Calculated properties

compound & system & method & work function [eV] \\
\hline
(10$\bar{1}$0) alpha-Na$_2$MgPb surface & 8.9 Å film & GGA-PBE & 3.08 \\